We ran rev-vdW-DF2//r²SCAN+rVV10 on the reaction Hf(CF3COO)2* + Cl* + CF3COOH(g) → Hf(CF3COO)3* + HCl(g) at a top Hf atom (originally bonded to 4 O and 3 Cl) on chlorinated (-111)-oriented slab of monoclinic HfO₂ with 9.2 × 10¹⁴ chlorine atoms per cm² (A = 1.31 nm² per surface cell) (remark: not checked against measurements; includes the strain of a crowded layer; may include a rearrangement of the surface) and found that its ΔE_uptake of the ligand is -0.19 eV. When an O atom (bonded to 3 In; 3.70 Å from the defect) at an O vacancy (charge +2; the missing O was bonded to 3 In; nearest metals In at 2.1 Å, In at 2.1 Å, In at 2.7 Å, Zn at 3.0 Å and In at 3.8 Å) in non-crystalline In-Zn oxide of metal composition In:Zn = 5:1 is calculated with HSE06 on r²SCAN geometries (remark: such values missed their lab check; a learned potential made the glass), the ¹⁷O quadrupole coupling C_Q (eQV_zz/h) is 4.64 MHz. We ran r²SCAN on a Zn atom (bonded to 4 O; 4.00 Å from the defect) at an O vacancy with one H 4.2 Å away (charge -1; as H on metal; the missing O was bonded to 1 In and 3 Zn; the metals nearest to the vacant site are Ga at 1.5 Å, In at 1.8 Å, Zn at 2.5 Å, Zn at 2.6 Å and Zn at 3.3 Å) in amorphous In-Ga-Zn-O (In:Ga:Zn = 1:1:4) (remark: such values missed their lab check; a learned potential made the glass; metals trap two of the electrons, and in HSE06 such forms are almost never as stable as charge +1) and found that its ⁶⁷Zn quadrupolar coupling constant C_Q is 15.8 MHz and its electric-field-gradient (EFG) asymmetry η is 0.37. We ran binary-encounter-Bethe (BEB) theory on G0W0 levels//ωB97X-D3(BJ) on gaseous WO2Br2 (name: dibromodioxotungsten) (remark: not checked against measurements) and found that its total electron-impact ionization cross section at the peak is 14.8 Å² and its E(σ_max) for electron-impact ionization is 76 eV.